Computed values

compound	symmetry	case	method	tensile surface stress averaged over directions [N/m]
MAB phase Mn2AlB2 (010)	-	terminated by a half layer of Al over Mn	r2SCAN	1.0
tetragonal Ba4Mo3O10 (001)	I4/mmm, no. 139	terminated by O over Ba	r2SCAN	1.4